DFT results

| Formula | Symmetry | System | Method | Remark | Result |
|---|---|---|---|---|---|
| monoclinic Ag₈In₃ | C2/m | - | DFT (LDA) | - | computed energy band gap 0.00 eV |
| monoclinic Sc₂GaAlN₄ (010) surface | C2/m | 4.6 Å film | r²SCAN+SOC | - | E_vac − E_CBM 3.01 eV |
| monoclinic FeCr₂Se₄ (110) surface | C2/m | 10.2 Å film | DFT-PBEsol | - | work function φ 4.80 eV |
| TaPt3Se8 | P-3m1 | neutral Se vacancy (site 4 of 4), 36-atom cell | HSE06+D3(BJ) | doubtful: the cells may differ in a second way, such as a distortion that only some of them made, so their differences needn't come from the stated change | density of states N(E) averaged over approximately EF ± 0.4 eV 0.134 states/eV per atom |
| chalcopyrite CdGeAs₂ | - | point defect Cr_Ge, 12.5% Cr | DFT (r2SCAN) | - | total spin moment ms of the cell 2 Bohr magnetons; maximum spin magnetic moment on a single atom 2.772 Bohr magnetons |
| corundum-type In2O3 | R-3c | (11-20) surface, 5.5 Å film | DFT (r2SCAN) | - | surface energy σ 1.46 J/m^2 |
| orthorhombic HfCoSi | Pnma | point defect W_Hf, 1 in 8 | DFT (r2SCAN) | - | density of states N(E) averaged over approximately EF ± 0.4 eV 0.577 states/eV per atom |
| Y6PdCu5 | Cmmm | Pt substituting for Cu (site 2 of 3), 1 in 15 | hybrid DFT (HSE06) | - | density of states N(E) averaged over approximately EF ± 0.4 eV 0.538 states/eV per atom |
| trigonal Au₄AgCu₂Sn₅ | P3m1 | - | DFT (r2SCAN) | - | density of states N(E) averaged over approximately EF ± 0.4 eV 0.363 states/eV per atom |
| ErPd3S4 | Pm-3n | - | PBEsol+DMFT | - | largest long-lived d-shell local moment in the paramagnetic state 0.058 Bohr magnetons; largest instantaneous d-shell moment m_inst 0.827 Bohr magnetons |
| monoclinic La₄SbTe₂Se | P2/m | - | DFT (r2SCAN) | - | cell volume per atom 33.1 Å³ per atom |
| tetragonal TaTiW₂Mo₂ | I4/mmm | - | EAM (force field) | - | transverse acoustic velocity vT in polycrystalline form 2.795 km s⁻¹; θD^el 366.0 K |
| monoclinic Cs₂NaVO₄ | P2₁/m | point defect Va_Cs× (7-fold site), 32-atom cell | DFT (r2SCAN) | - | total spin moment ms of the cell 1 Bohr magnetons; maximum spin magnetic moment on a single atom 0.146 Bohr magnetons |
| TiW | R3 | Sc substituting for Ti (12-fold site), 1 in 16 | DFT-PBEsol | - | substitutional energy 0.72 eV |
| cubic SiC₂N₄ | Pn-3m | point defect Au_Si, 1 in 8 | vdW-DF2 | - | total spin moment ms of the cell 3 Bohr magnetons; maximum spin magnetic moment on a single atom 0.774 Bohr magnetons |
| tetragonal Sc₆GaN₇ | I4/mmm | - | vdW-DF3-opt2 | - | formation energy -1.88 eV atom⁻¹ |